At the r²SCAN+rVV10 with HSE06 band edges + a hydrogenic model with r²SCAN's band mass level, La on Pb's site in galena (PbS) (Fm-3m) (remark: spin-orbit coupling matters here, and is left out; less sure for a partly filled d or f shell; this method missed its lab check) shows a transition level above valence band (+1/0) of 0.80 eV and a transition level below conduction band (+1/0) of 0.00 eV.
According to r²SCAN+rVV10, free-standing 2H-WS2 monolayer with an adsorbed Re atom (remark: the same atoms are lower as another defect; such values missed their lab check) has a transition level above valence band (+1/0) of 0.71 eV, a transition level below conduction band (+1/0) of 1.26 eV, a transition level relative to the vacuum level (+1/0) of -5.24 eV, a transition level above valence band (0/-1) of 1.65 eV, a transition level below conduction band (0/-1) of 0.33 eV and a transition level relative to the vacuum level (0/-1) of -4.30 eV.
At the HSE06 level, Bi on Se's site in zinc-blende ZnSe (F-43m) (remark: spin-orbit coupling matters here, and is left out; the host's gap may be too narrow; not checked against measurements) shows a transition level above valence band (+1/0) of 0.70 eV, a transition level below conduction band (+1/0) of 1.72 eV, a transition level above valence band (0/-1) of 1.25 eV and a transition level below conduction band (0/-1) of 1.17 eV.
According to HSE06, a Ta-on-Zr substitution in monoclinic zirconia (M_tot = 0 μ_B at q = +1, M_tot = 1 μ_B at q = 0) has a transition level above valence band (+1/0) of 4.61 eV and a transition level below conduction band (+1/0) of 0.68 eV.
According to DD-PBE0 on r²SCAN geometries, an extra Ag atom in amorphous Zr2Al2O7 (mean over cells' lowest sites) (remark: not checked against measurements; a learned potential made the glass; charge or spin leaves the guest in some cells) has a transition level above valence band (+1/-1) of 4.67 eV.
At the HSE06 level, a Ce-on-Ge substitution in zinc blende Ge0.5Si0.5 (remark: a charge may not be stable; not converged with the cell's size; less sure for a partly filled d or f shell; not checked against measurements) shows a transition level above valence band (+1/0) of 0.35 eV, a transition level below conduction band (+1/0) of 0.74 eV, a transition level above valence band (0/-1) of 0.39 eV and a transition level below conduction band (0/-1) of 0.71 eV.
At the HISS level, the vacancy–Mg complex (Va_O–Mg_Zn) in wurtzite zinc oxide (M_tot = 0 μ_B at q = +2, M_tot = 1 μ_B at q = +1) (remark: one charge is never the lowest (negative U); the pair isn't bound at some charges; this method missed its lab check) shows a transition level above valence band (+2/+1) of 2.69 eV and a transition level below conduction band (+2/+1) of 0.78 eV.
At the r²SCAN level, the N–Al complex (N_O–Al_Sc) in cubic scandium oxide (Ia-3) (ground-state structure at each charge state q) (remark: the pair may not be bound; not checked against measurements) shows a transition level above valence band (0/-1) of 1.72 eV, a pressure coefficient of the transition level's height above the valence band (0/-1) of 7 meV/GPa and a pressure coefficient of the transition level's depth below the conduction band (0/-1) of 1 meV/GPa.